First-principles data

[r2SCAN] gamma-MnP₄, at 600 K: lattice thermal conductivity = 19 W m⁻¹ K⁻¹, monoisotopic lattice thermal conductivity = 19 W m⁻¹ K⁻¹, lattice thermal conductivity at a grain size of 100 nm = 12 W m⁻¹ K⁻¹, phononic thermal diffusivity = 7.1 mm²/s, C_V/V = 2.69 MJ/(m³ K), mode-heat-capacity-weighted average anharmonic linewidth as a percentage of frequency = 0.46
[r²SCAN+rVV10] AgGaGeSe₄ (I4̄), at 600 K: phonon thermal conductivity along the a axis = 1.1 W m⁻¹ K⁻¹, b-direction phonon thermal conductivity k_ph = 1.1 W m⁻¹ K⁻¹, κ_L,c = 1.2 W m⁻¹ K⁻¹
[r2SCAN] BaSb₂B₄O₁₂ (C2/c), at 300 K: lattice thermal conductivity = 2.7 W m⁻¹ K⁻¹, monoisotopic lattice thermal conductivity = 2.7 W m⁻¹ K⁻¹, lattice thermal conductivity at a grain size of 100 nm = 2.1 W m⁻¹ K⁻¹, phononic thermal diffusivity = 1.3 mm²/s, C_V/V = 2.15 MJ/(m³ K), mode-heat-capacity-weighted average anharmonic linewidth as a percentage of frequency = 1.7
[r2SCAN] BiInIrO₆ (P3̄1c), at 600 K: lattice thermal conductivity = 1.2 W m⁻¹ K⁻¹, monoisotopic lattice thermal conductivity = 1.2 W m⁻¹ K⁻¹, lattice thermal conductivity at a grain size of 100 nm = 1.1 W m⁻¹ K⁻¹, phononic thermal diffusivity = 0.40 mm²/s, C_V/V = 2.90 MJ/(m³ K), mode-heat-capacity-weighted average anharmonic linewidth as a percentage of frequency = 7.6